Computed values

crystal	case	method	remark	harm. freq. [cm^-1]
a-SiO2 (4.1 OH/nm²)	band of the bend of OH bonded to Si (mixed with the Si-O stretch of OH bonded to Si; motion of the slab's own bonds; the 4th highest in wavenumber of 4 such; one mode per cell) at the reacting site before the step O-H* + SiMe3(NMe2) → O-SiMe2(NMe2)* + CH4, lateral cell size 1.5 nm²	r2SCAN+rVV10	such values missed their lab check in r2SCAN+rVV10; one small patch, and a learned potential made the glass; less sure, as it couples to atoms that were held	832
clean Si(111)-2×2 with adatoms	band of the Si-H stretch of SiH bonded to four Si (one mode per cell) at the reacting site after the step PH3(g) → PH2* + H* (at an adatom and the nearest rest atom (bare Si and bare Si)), lateral cell size 1.5 nm²	DFT (PBEsol)	the product may have lower forms	2061